* amorphous InGaZnO4 generated with a cooling rate of 3 K/ps, O atom (bonded to 1 In, 1 Ga and 1 Zn; 2.79 Å from the defect) at interstitial H (charge -1; as H on metal; nearest metals In at 1.9 Å, Zn at 1.9 Å, Zn at 2.5 Å, In at 3.2 Å and In at 3.3 Å): LAK on r²SCAN geometries (remark: such values missed their lab check; a learned potential made the glass; usually not the lowest form at this charge; includes a lasting rearrangement of the glass) ¹⁷O NMR quadrupolar coupling parameter C_Q -4.36 MHz